Computed values

Calculations on a sheet of In2TeSe with LDA (remark: doubtful) yield a valence band maximum below the vacuum level of 5.42 eV.

With HSE06@PBE, we obtain for a freestanding sheet of GaS (gallium(II) sulfide) a valence band maximum below the vacuum level of 6.73 eV.